Formula	Symmetry	Case	Method	Result
PdPtGeSi	Pm	2 + 2 superlattice	r2SCAN meta-GGA	density 10.67 g/cm³; mean distance to the nearest neighbour 2.447 Å; lattice constant a 6.114 Å; lattice constant b 3.605 Å; lattice constant c 11.35 Å; β of the conventional cell 90.02 °
NaLiZn3Te4	P-43m, #215	1 + 1 superlattice	DFT-LDA	formation energy -0.51 eV per atom
Ti4Al2CN	P-6m2	2 + 2 superlattice	DFT (PBE)	density of states within about 0.4 eV of the Fermi level 0.443 states/eV per atom
Zr3CN	R32, #155	-	DFT (PBEsol)	density of states within about 0.4 eV of the Fermi level 0.609 states/eV per atom